First-principles data

| formula | symmetry | system | method | remark | result |
|---|---|---|---|---|---|
| CGa2V6 | I4/mmm | - | DFT (LDA) | doubtful: the average over energy may be far from the value at the Fermi level itself, and can even change the other way | density of states within about 0.4 eV of the Fermi level 0.792 states/eV per atom |
| Cl2FrK | R-3m | neutral Li interstitial, periodic cell with 28 atoms | DFT-r2SCAN | doubtful: the moment doesn't fit the electron count, so bands are partly filled on this k-mesh | net spin moment of the cell 0.750 μB; largest spin moment on one atom 0.074 μB |
| Ag5Mg4Zr(110) | P4/mmm | 6.8-Å-thick slab | PET-OMat-S (machine-learned potential) | - | surface energy 0.89 J/m² |
| Sn2Ti | Fddd | - | DFT-PBEsol | - | density of states within about 0.4 eV of the Fermi level 0.750 states/eV per atom |
| RhNiCuGa | - | (110) film, about 8 Å thick, with Mn for the outermost Cu | DFT-r2SCAN | - | work function 4.67 eV |
| AgCa2Pd2(100) | Immm | 8.9-Å-thick slab | DFT (LDA) | - | density of states within about 0.2 eV of the Fermi level 0.316 states/eV per atom |
| Ag2CaS4Si | I222 | - | DFT-r2SCAN | - | onset of strong absorption (10 per μm) 2.903 eV; reflectance at 589 nm 21.54 %; refractive index at 589 nm 2.732; extinction coefficient at 589 nm 0.027; refractive index at 193 nm 2.247; extinction coefficient at 193 nm 1.623 |
| AuV | P4/nmm | - | DFT-r2SCAN | - | lattice constant a 3.170 Å; lattice constant c 6.125 Å |
| α-lead(II) oxide | - | Mo substitutional on Pb, 1-in-16 replacement | LC-ωPBE | - | calculated gap between filled and empty levels 4.232 eV; net spin moment of the cell 2 μB; largest spin moment on one atom 1.273 μB |
| GaSe | Fm-3m | - | HISS | doubtful | density of states within about 0.4 eV of the Fermi level 0.331 states/eV per atom |
| As4HfTi4Zr3 | Amm2 | - | DFT-r2SCAN | - | bulk modulus 146 GPa |
| GeI6Mn2 | P-31m | 2D sheet, layer number N = 1 | rVV10 | not the ground state | ionization energy 5.70 eV |
| GaNi2Y2(010) | Immm | 10.6-Å-thick slab | DFT-r2SCAN | - | surface energy 1.41 J/m² |
| Al2AsCuSe2 | F222 | - | DFT-r2SCAN | - | electron effective mass 0.21 electron masses |
| CoGa2 | Fddd | - | DFT-PBEsol | - | lowest optical phonon at the zone centre (negative if imaginary) 69.30 cm⁻¹ |
| BiSbSc8Te6 | Fmm2 | - | r2SCAN+SOC | doubtful: it includes the strain energy of another functional's geometry | energy of mixing from Sc4SbTe3 and Sc4BiTe3 in the Pmm2 structure -0.355 meV/atom |